DFT results

We ran PBE with spin-orbit coupling, by independent particles and with the shift to HSE06's gap, at 589 nm on Mg3Be2Te5 (space group Cmc21, #36) (gap: HSE06, wavelength: 589, thickness: 500) and found that its refractive index at 589 nm, if that lies below the direct gap with spin-orbit coupling is 2.64 and its birefringence at 589 nm, if that lies below the direct gap with spin-orbit coupling is 0.021.